LiGaTe2 (P-4m2, no. 115), (112) surface by band alignment (HSE06, as a correction to r²SCAN+rVV10) (remark: about 0.9 eV less on a face of like energy) => minimum HSE06 band-edge margin of the lowest-energy surface for straddling the water redox potentials at neutral pH -0.24 eV